free pair of neutral beryllium and phosphorus atoms, lowest potential curve found, separated-atom asymptote set to zero | scalar-relativistic ωB97M-V (remark: not checked against measurements) | pair interaction energy at an interatomic distance of 0.07 Å: 7858.3 eV | pair interaction energy at an interatomic distance of 0.1 Å: 4683.3 eV | pair interaction energy at an interatomic distance of 0.125 Å: 3295.6 eV | pair interaction energy at an interatomic distance of 0.15 Å: 2437.3 eV | pair interaction energy at an interatomic distance of 0.2 Å: 1485.5 eV | pair interaction energy at an interatomic distance of 0.25 Å: 997.5 eV
free pair of neutral nitrogen and ruthenium atoms, lowest potential curve found, separated-atom asymptote set to zero | scalar-relativistic ωB97M-V (remark: not checked against measurements) | pair interaction energy at an interatomic distance of 0.45 Å: 846.7 eV | pair interaction energy at an interatomic distance of 0.5 Å: 628.6 eV | pair interaction energy at an interatomic distance of 0.6 Å: 351.8 eV | pair interaction energy at an interatomic distance of 0.7 Å: 191.4 eV | pair interaction energy at an interatomic distance of 0.8 Å: 102.3 eV | pair interaction energy at an interatomic distance of 0.9 Å: 53.67 eV
free pair of neutral antimony and tantalum atoms, lowest potential curve found, separated-atom asymptote set to zero | scalar-relativistic r2SCAN (remark: not checked against measurements) | pair interaction energy at an interatomic distance of 0.9 Å: 448.3 eV | pair interaction energy at an interatomic distance of 1 Å: 285.4 eV
free pair of neutral boron and barium atoms, lowest potential curve found, separated-atom asymptote set to zero | scalar-relativistic CCSD(T) (remark: not checked against measurements; less sure, as one determinant describes the pair poorly) | pair interaction energy at an interatomic distance of 2.2 Å: -0.483 eV
free pair of neutral lutetium and thallium atoms, lowest potential curve found, separated-atom asymptote set to zero | scalar-relativistic Hartree-Fock (remark: not checked against measurements) | pair interaction energy at an interatomic distance of 1 Å: 322.0 eV | pair interaction energy at an interatomic distance of 1.1 Å: 206.1 eV
an isolated pair of neutral Be and S atoms, lowest electronic state found, relative to the separate atoms | scalar-relativistic LDA (remark: not checked against measurements) | pair interaction energy at an interatomic distance of 0.3 Å: 726.7 eV | pair interaction energy at an interatomic distance of 0.35 Å: 512.2 eV | pair interaction energy at an interatomic distance of 0.4 Å: 366.8 eV | pair interaction energy at an interatomic distance of 0.45 Å: 267.0 eV | pair interaction energy at an interatomic distance of 0.5 Å: 197.8 eV | pair interaction energy at an interatomic distance of 0.6 Å: 114.9 eV
free pair of neutral neon and iron atoms, lowest potential curve found, separated-atom asymptote set to zero | scalar-relativistic r2SCAN (remark: not checked against measurements) | pair interaction energy at an interatomic distance of 1 Å: 43.65 eV | pair interaction energy at an interatomic distance of 1.1 Å: 27.46 eV | pair interaction energy at an interatomic distance of 1.2 Å: 17.28 eV | pair interaction energy at an interatomic distance of 1.3 Å: 10.79 eV | pair interaction energy at an interatomic distance of 1.4 Å: 6.616 eV | pair interaction energy at an interatomic distance of 1.5 Å: 4.090 eV
an isolated pair of neutral Ar and In atoms, lowest electronic state found, relative to the separate atoms | scalar-relativistic r2SCAN (remark: not checked against measurements) | pair interaction energy at an interatomic distance of 2 Å: 3.739 eV | pair interaction energy at an interatomic distance of 2.2 Å: 1.861 eV | pair interaction energy at an interatomic distance of 2.4 Å: 0.919 eV | pair interaction energy at an interatomic distance of 2.6 Å: 0.440 eV | pair interaction energy at an interatomic distance of 2.8 Å: 0.197 eV | pair interaction energy at an interatomic distance of 3 Å: 0.076 eV
free pair of neutral hydrogen and hafnium atoms, lowest potential curve found, separated-atom asymptote set to zero | scalar-relativistic CCSD(T) (remark: not checked against measurements; lacks spin-orbit coupling, which matters here) | pair interaction energy at an interatomic distance of 0.45 Å: 170.5 eV | pair interaction energy at an interatomic distance of 0.5 Å: 125.6 eV | pair interaction energy at an interatomic distance of 0.6 Å: 70.52 eV | pair interaction energy at an interatomic distance of 0.7 Å: 41.11 eV | pair interaction energy at an interatomic distance of 0.8 Å: 24.56 eV | pair interaction energy at an interatomic distance of 0.9 Å: 14.70 eV
free pair of neutral silicon and molybdenum atoms, lowest potential curve found, separated-atom asymptote set to zero | scalar-relativistic CCSD(T) (remark: not checked against measurements; less sure, as one determinant describes the pair poorly) | pair interaction energy at an interatomic distance of 1.3 Å: 26.79 eV
free pair of neutral silver and barium atoms, lowest potential curve found, separated-atom asymptote set to zero | scalar-relativistic CCSD(T) (remark: not checked against measurements) | pair interaction energy at an interatomic distance of 1.8 Å: 9.871 eV | pair interaction energy at an interatomic distance of 2 Å: 4.153 eV | pair interaction energy at an interatomic distance of 2.2 Å: 1.387 eV | pair interaction energy at an interatomic distance of 2.4 Å: -0.030 eV | pair interaction energy at an interatomic distance of 2.6 Å: -0.775 eV
free pair of neutral chromium and osmium atoms, lowest potential curve found, separated-atom asymptote set to zero | scalar-relativistic PBE0 (remark: not checked against measurements) | pair interaction energy at an interatomic distance of 0.7 Å: 686.5 eV | pair interaction energy at an interatomic distance of 0.8 Å: 384.1 eV | pair interaction energy at an interatomic distance of 0.9 Å: 220.5 eV
an isolated pair of neutral B and Na atoms, lowest electronic state found, relative to the separate atoms | scalar-relativistic Hartree-Fock (remark: not checked against measurements) | pair interaction energy at an interatomic distance of 0.6 Å: 102.6 eV | pair interaction energy at an interatomic distance of 0.7 Å: 61.35 eV | pair interaction energy at an interatomic distance of 0.8 Å: 38.53 eV | pair interaction energy at an interatomic distance of 0.9 Å: 25.57 eV | pair interaction energy at an interatomic distance of 1 Å: 17.87 eV | pair interaction energy at an interatomic distance of 1.1 Å: 13.01 eV
free pair of neutral silicon and iodine atoms, lowest potential curve found, separated-atom asymptote set to zero | scalar-relativistic Hartree-Fock (remark: not checked against measurements) | pair interaction energy at an interatomic distance of 1.2 Å: 65.97 eV | pair interaction energy at an interatomic distance of 1.3 Å: 45.97 eV | pair interaction energy at an interatomic distance of 1.4 Å: 31.46 eV | pair interaction energy at an interatomic distance of 1.5 Å: 20.94 eV | pair interaction energy at an interatomic distance of 1.6 Å: 13.42 eV | pair interaction energy at an interatomic distance of 1.8 Å: 4.469 eV
free pair of neutral titanium and silver atoms, lowest potential curve found, separated-atom asymptote set to zero | scalar-relativistic CCSD(T) (remark: not checked against measurements) | pair interaction energy at an interatomic distance of 0.3 Å: 6954.2 eV | pair interaction energy at an interatomic distance of 0.35 Å: 4670.4 eV | pair interaction energy at an interatomic distance of 0.4 Å: 3268.7 eV | pair interaction energy at an interatomic distance of 0.45 Å: 2357.8 eV | pair interaction energy at an interatomic distance of 0.5 Å: 1746.4 eV | pair interaction energy at an interatomic distance of 0.6 Å: 995.9 eV
free pair of neutral niobium and cesium atoms, lowest potential curve found, separated-atom asymptote set to zero | scalar-relativistic CCSD(T) (remark: not checked against measurements; less sure, as one determinant describes the pair poorly) | pair interaction energy at an interatomic distance of 2 Å: 5.087 eV | pair interaction energy at an interatomic distance of 2.2 Å: 1.876 eV | pair interaction energy at an interatomic distance of 2.4 Å: 0.500 eV | pair interaction energy at an interatomic distance of 2.8 Å: -0.543 eV
free pair of neutral silicon and zirconium atoms, lowest potential curve found, separated-atom asymptote set to zero | scalar-relativistic MP2 (remark: not checked against measurements) | pair interaction energy at an interatomic distance of 0.25 Å: 6368.6 eV | pair interaction energy at an interatomic distance of 0.3 Å: 4149.0 eV | pair interaction energy at an interatomic distance of 0.35 Å: 2856.8 eV | pair interaction energy at an interatomic distance of 0.4 Å: 2058.7 eV | pair interaction energy at an interatomic distance of 0.45 Å: 1514.8 eV | pair interaction energy at an interatomic distance of 0.5 Å: 1110.2 eV
free pair of neutral beryllium and aluminum atoms, lowest potential curve found, separated-atom asymptote set to zero | scalar-relativistic r2SCAN (remark: not checked against measurements) | pair interaction energy at an interatomic distance of 1.2 Å: 11.59 eV | pair interaction energy at an interatomic distance of 1.3 Å: 8.180 eV | pair interaction energy at an interatomic distance of 1.4 Å: 5.541 eV | pair interaction energy at an interatomic distance of 1.5 Å: 3.542 eV | pair interaction energy at an interatomic distance of 1.6 Å: 2.084 eV | pair interaction energy at an interatomic distance of 1.8 Å: 0.398 eV
free pair of neutral silver and cesium atoms, lowest potential curve found, separated-atom asymptote set to zero | scalar-relativistic r2SCAN (remark: not checked against measurements) | pair interaction energy at an interatomic distance of 1.4 Å: 50.13 eV | pair interaction energy at an interatomic distance of 1.5 Å: 33.21 eV | pair interaction energy at an interatomic distance of 1.6 Å: 22.01 eV | pair interaction energy at an interatomic distance of 1.8 Å: 9.463 eV | pair interaction energy at an interatomic distance of 2 Å: 3.714 eV | pair interaction energy at an interatomic distance of 2.2 Å: 0.999 eV
an isolated pair of neutral F and Xe atoms, lowest electronic state found, relative to the separate atoms | scalar-relativistic r2SCAN (remark: not checked against measurements) | pair interaction energy at an interatomic distance of 1.8 Å: 1.009 eV | pair interaction energy at an interatomic distance of 2 Å: -0.113 eV | pair interaction energy at an interatomic distance of 2.2 Å: -0.479 eV
free pair of neutral scandium and krypton atoms, lowest potential curve found, separated-atom asymptote set to zero | scalar-relativistic ωB97M-V (remark: not checked against measurements) | pair interaction energy at an interatomic distance of 3.25 Å: 0.137 eV | pair interaction energy at an interatomic distance of 3.5 Å: 0.066 eV
an isolated pair of neutral Ru and Os atoms, lowest electronic state found, relative to the separate atoms | scalar-relativistic Hartree-Fock (remark: not checked against measurements; lacks spin-orbit coupling, which matters here) | pair interaction energy at an interatomic distance of 1.8 Å: 6.655 eV | pair interaction energy at an interatomic distance of 2 Å: 3.078 eV
free pair of neutral silver and osmium atoms, lowest potential curve found, separated-atom asymptote set to zero | scalar-relativistic LDA (remark: not checked against measurements; lacks spin-orbit coupling, which matters here) | pair interaction energy at an interatomic distance of 1.1 Å: 158.5 eV | pair interaction energy at an interatomic distance of 1.2 Å: 99.71 eV | pair interaction energy at an interatomic distance of 1.3 Å: 62.91 eV | pair interaction energy at an interatomic distance of 1.4 Å: 39.49 eV | pair interaction energy at an interatomic distance of 1.5 Å: 24.57 eV | pair interaction energy at an interatomic distance of 1.6 Å: 15.06 eV
free pair of neutral chromium and rubidium atoms, lowest potential curve found, separated-atom asymptote set to zero | scalar-relativistic r2SCAN (remark: not checked against measurements) | pair interaction energy at an interatomic distance of 2 Å: 2.679 eV | pair interaction energy at an interatomic distance of 2.2 Å: 1.303 eV | pair interaction energy at an interatomic distance of 2.4 Å: 0.530 eV | pair interaction energy at an interatomic distance of 2.6 Å: 0.065 eV | pair interaction energy at an interatomic distance of 2.8 Å: -0.218 eV